First-principles data

## W3RuIr2 (P4/mmm)
PET-OMat-S (machine-learned potential) results
bulk elastic modulus: 318 GPa

## Ga2Ca4N (I41/amd)
r²SCAN results
bulk elastic modulus: 50 GPa